First-principles data

Formula	Space group	System	Theory	Result
Ag₂SrS₂	P3̄m1, no. 164	(0001) surface, film thickness 6.9 Å	DFT-HSE06	surface energy 0.29 J/m2
LaAg2Al2	I4/mmm	-	r2SCAN+D4	density of states within about 0.2 eV of the Fermi level 0.554 states/eV per atom